Calculated properties

crystal; space group; system; method; remark; result
orthorhombic SrSbF₅; Pbcm; electrons in the conduction band; r2SCAN+SOC; -; "Seebeck coefficient S at T = 300 K and doping concentration 1e+18 cm⁻³ -477 μV/K; Seebeck coefficient S at T = 300 K and doping concentration 1e+19 cm⁻³ -285 μV/K; Seebeck coefficient S at T = 300 K and doping concentration 1e+20 cm⁻³ -137 μV/K; Seebeck coefficient S at T = 300 K and doping concentration 1e+21 cm⁻³ -52 μV/K"
monoclinic BaAg₂SnSe₂S₂; C2; valence-band holes; r2SCAN+SOC; The undoped crystal's own electrons and holes change the coefficient by 10 μV/K or more up to 10¹⁸ per cm³ at 900 K, and the second set's often at heavier doping and lower temperature too. Those values hang on the gap, and on giving electrons and holes the same relaxation time. r2SCAN usually makes a gap too narrow. HSE06 gives these bands a gap of 1.14 eV; "Seebeck coefficient S at T = 300 K and doping concentration 1e+18 cm⁻³ 392 μV/K; Seebeck coefficient S at T = 300 K and doping concentration 1e+19 cm⁻³ 203 μV/K; Seebeck coefficient S at T = 300 K and doping concentration 1e+20 cm⁻³ 65 μV/K"
monoclinic CaBi₂O₄; C2/c; electrons in the conduction band; r2SCAN+SOC; -; "Seebeck coefficient S at T = 300 K and doping concentration 1e+18 cm⁻³ -563 μV/K; Seebeck coefficient S at T = 300 K and doping concentration 1e+19 cm⁻³ -367 μV/K; Seebeck coefficient S at T = 300 K and doping concentration 1e+20 cm⁻³ -188 μV/K; Seebeck coefficient S at T = 300 K and doping concentration 1e+21 cm⁻³ -52 μV/K"
trigonal ordered Mg₀.₅Cd₀.₅Te; P3m1; electrons in the conduction band; r2SCAN+SOC; -; "Seebeck coefficient S at T = 300 K and doping concentration 1e+18 cm⁻³ -252 μV/K; Seebeck coefficient S at T = 300 K and doping concentration 1e+19 cm⁻³ -93 μV/K; Seebeck coefficient S at T = 300 K and doping concentration 1e+20 cm⁻³ -25 μV/K"